{"compound": "CoB2SnO6", "space_group": "R-3", "system": "antimony-on-tin substitution, substitution level 1/4", "method": "r2SCAN+rVV10", "total magnetic moment per cell [Bohr magnetons]": 11, "maximum local spin moment [Bohr magnetons]": 2.669}